Simulation summary

r2SCAN gives NbMn₃Pd₁₂ (space group P4/mmm) a formation energy of -0.4 eV/atom. r2SCAN gives Ca₂NdNbO₆ (space group Pc) a formation energy of -3.3 eV/atom. r2SCAN predicts that Bi₂₅GaO₃₉ (space group P1) has a formation energy of -1.3 eV/atom. r²SCAN+rVV10 gives AcHgBi₂ (space group P4/mmm) a formation energy of -0.6 eV/atom. r²SCAN+rVV10 gives Hg₂GeSe₄ (space group I4̄) a formation energy of -0.3 eV/atom. r2SCAN predicts that cobalt (space group P4₁32) has a formation energy of 0.1 eV/atom. Measurements on Co (face-centered cubic, Fm-3m) find a formation enthalpy of 0.00477 eV/atom (298 K, relative to hexagonal Co). r2SCAN predicts that Mo₅B₃ (space group I4/mcm) has a formation energy of -0.4 eV/atom. r2SCAN gives Tb3Be2Ge4 (space group C2/m) a formation energy of -0.7 eV/atom. r2SCAN gives Hf₄₈C₁₂O₁₂S (space group P1) (NSP calculation) a formation energy of -1.3 eV/atom. r²SCAN+rVV10 predicts that La5AsS4 (space group I4/mmm) has a formation energy of -2.3 eV/atom. HSE06 predicts that Bi2(SO3)3 (space group P21/c) has a formation energy of -1.2 eV/atom. r2SCAN predicts that Zr₆Al₂₄C₂₄O (space group P31m) (NSP calculation) has a formation energy of -0.4 eV/atom.